DFT results

## 4H-SiC (P63mc), Cl on C's site next to Ti on Si's site, 4H polytype, charge -1, spin 1, on the quasi-cubic site of C and the quasi-cubic site of Si, about Cs symmetry
DD-PBE0 on HSE06 geometries results
summed spin population Σρ(C): 0.32 electrons
summed spin population Σρ(Cl): 0.08 electrons
summed spin population Σρ(Si): 0.39 electrons
summed spin population Σρ(Ti): 1.22 electrons